Simulation summary

Pb3Sn2HgSe6 in C2/m by DFT (r2SCAN) → cell volume per atom 28 Å3/atom